{"compound": "Ti2CrWMn2", "space_group": "P4mm", "system": "1 + 1 superlattice", "method": "PBEsol", "ΔEf [eV/atom]": -0.16}
{"compound": "Mn4Al2InGa", "space_group": "P4/mmm, no. 123", "system": "1 + 1 superlattice", "method": "r2SCAN", "remark": "doubtful", "polycrystalline shear modulus in the Voigt-Reuss-Hill approximation [GPa]": 56.27, "Hill Young's modulus EH [GPa]": 122.9, "c11 [GPa]": 99.43, "c12 [GPa]": -2.60, "c13 [GPa]": 37.17, "c33 [GPa]": 136.3}